Simulation summary

rhombohedral Y4N3 (01-111) surface [R-3m, No. 166], outermost layer Y, subsurface N / r2SCAN+rVV10 / surface energy 1.35 J/m2
monoclinic Ba3Mg7In4 (0 1 0) surface [C2/m, No. 12], outermost layer Ba3Mg7In4, subsurface Ba3Mg7In4 / DFT (r2SCAN) / surface energy 0.68 J/m2
monoclinic strontium chromate (0 1 1) surface [P2_1/c, No. 14], outermost layer O, subsurface O and Sr / DFT (r2SCAN) / surface energy 0.36 J/m2
anti-K2NiF4-type Ba4As2O (0 0 1) surface, outermost layer Ba, subsurface As / r2SCAN+rVV10 / surface energy 0.51 J/m2
monoclinic Rb4P2S6·6H2O (0 1 0) surface [P2_1/c, No. 14], outermost layer 2 H (out of SH2), subsurface O (out of RbO), Rb (out of RbO), S (out of SH2), Rb, H, HO, S, O, S, H, H, 2 P, H, H, S, O, S, HO, H, Rb, SH2, RbO, RbO, SH2 and Rb / DFT (r2SCAN) / surface energy 0.22 J/m2
orthorhombic Mg2NiO4 (1 1 0) surface [Imma, No. 74], outermost layer a half-occupied layer of Mg, subsurface MgNiO4 / r2SCAN+U / surface energy 1.12 J/m2
Au2HfAl [Fm-3m], (100) surface, ending in half a plane of Au over HfAl / DFT (r2SCAN) / surface energy 1.67 J/m2
TiAl3-type VPt3 (0 0 1) surface, outermost layer a half-occupied layer of Pt, subsurface VPt / DFT (r2SCAN) / surface energy 2.02 J/m2
triclinic SrCaNi(PO4)2 (0 0 1) surface [P-1, No. 2], outermost layer Ni, subsurface O / r2SCAN+U / surface energy 0.62 J/m2
rhombohedral SrGa3(BO3)4 (01-12) surface [R32, No. 155], outermost layer a half-occupied layer of O, subsurface GaB, a half-occupied layer of O and O / DFT (r2SCAN) / surface energy 0.81 J/m2
Fe5Si2B [I4/mcm], (100) surface, ending in Fe over Si / DFT (r2SCAN) / surface energy 2.37 J/m2
FeCr2Se4 [C2/m], (110) surface, ending in Se over Cr / DFT (r2SCAN) / surface energy 0.70 J/m2
tetragonal tristrontium aluminate (1 0 1) surface [I4/mmm, No. 139], outermost layer AlO, subsurface O / DFT (r2SCAN) / surface energy 1.04 J/m2
cubic nickel orthotitanate (1 1 1) surface [Fd-3m, No. 227], outermost layer a half-occupied layer of Ni, subsurface 4 O / r2SCAN+U / surface energy 2.04 J/m2
Na6CoS4 [P63mc], (10-10) surface, ending in Na over 2 Na / DFT (r2SCAN) / surface energy 0.38 J/m2
CaIn2O4 [Fd-3m], (311) surface, ending in half a plane of In over 3 O / DFT (r2SCAN) / surface energy 1.33 J/m2
trigonal Ca3Cu2Zn2P4 (10-11) surface [P-3m1, No. 164], outermost layer Ca (out of CaP), subsurface Cu, P (out of CaP) and P / DFT (r2SCAN) / surface energy 1.12 J/m2
orthorhombic CdGeAsP (0 0 1) surface [I2_12_12_1, No. 24], outermost layer a half-occupied layer of As, subsurface CdGe / DFT (r2SCAN) / surface energy 0.69 J/m2
Cu3Au-type MnZn3 (1 1 1) surface, outermost layer MnZn3, subsurface MnZn3 / DFT (r2SCAN) / surface energy 1.09 J/m2
cubic Rb2NaMoF6 (1 1 1) surface [Fm-3m, No. 225], outermost layer a half-occupied layer of Na, subsurface RbF3 / r2SCAN+U / surface energy 0.50 J/m2
monoclinic Ca2Pd2In (1 1 -1) surface [C2/c, No. 15], outermost layer In, subsurface Ca / DFT (r2SCAN) / surface energy 0.92 J/m2
D019 WCo3 (10-11) surface, outermost layer 2 Co, subsurface WCo / DFT (r2SCAN) / surface energy 3.15 J/m2
VSbO4 [I41md], (100) surface, ending in O over VSbO2 / DFT (r2SCAN) / surface energy 0.90 J/m2
andalusite (Al2SiO5), (1 0 1) slab, outermost layer O, subsurface O and AlSi / DFT (r2SCAN) / surface energy 1.27 J/m2
orthorhombic Y2BiWO8 (0 1 0) surface [Cmmm, No. 65], outermost layer 2 O, subsurface Y2BiWO4 / DFT (r2SCAN) / surface energy 0.66 J/m2
fcc cobalt (1 0 0) surface, outermost layer Co, subsurface Co / DFT (r2SCAN) / surface energy 2.49 J/m2; vs experimental value: Co (Fm-3m): mean surface energy = 1.95 J/m² (solid-vapour, near melting point)
C6H16Ag2Cl4N2 [P21/c], (100) surface, ending in Ag over Cl / r2SCAN+rVV10 / surface energy 0.32 J/m2
hexagonal SrZnSi (10-11) surface [P6_3/mmc, No. 194], outermost layer a half-occupied layer of Sr, subsurface Zn / DFT (r2SCAN) / surface energy 1.01 J/m2
orthorhombic CaAu2 (0 1 1) surface [Imma, No. 74], outermost layer CaAu, subsurface Au / DFT (r2SCAN) / surface energy 0.76 J/m2
orthorhombic YPdZn (0 0 1) surface [Pnma, No. 62], outermost layer Zn, subsurface Pd / DFT (r2SCAN) / surface energy 1.43 J/m2
orthorhombic BaY2ZnO5 (0 1 1) surface [Pnma, No. 62], outermost layer Zn, subsurface O / DFT (r2SCAN) / surface energy 1.08 J/m2
P [Pmna], (010) surface, ending in P over P / r2SCAN+rVV10 / surface energy 0.17 J/m2